r2SCAN+rVV10 gives Ru replacing Rh (Ru_Rh) in Mg2RhAl3 intermetallic (space group R-3m) (1 in 4) a substitution energy of 0.61 eV.
HSE06 predicts that the copper chromium selenide Cu2CrSe4 (space group P-42m) (remark: doubtful) has a mean electron effective mass of 3.05 m_e.
PET-OMat-S (machine-learned potential) predicts that Ba2CoNiGa4 intermetallic (space group P-1) has a bulk modulus of 50 GPa.
HISS predicts that the (100) surface of SmRh2Ge2 (space group I4/mmm) (4.1 Å film) has a work function of 4.30 eV.